According to DFT (LDA), Sn2CuO3 (Cmm2, No. 35) has a DOS near E_F (about ±0.4 eV) of 0.248 states/eV per atom.